DFT results

When an O vacancy with 2 N in place of 2 O beside it near the interface of monoclinic HfO2(001) on amorphous SiO2 (0.7 Å inside the m-HfO2 layer, measured from interface 1) is calculated with HSE06 (remark: one site in one model; not checked against measurements), the passivation reaction energy (negative if exothermic) exchanging atoms with N2 molecules and O2 molecules (Fermi level at mid-gap of monoclinic HfO2) is 7.61 eV.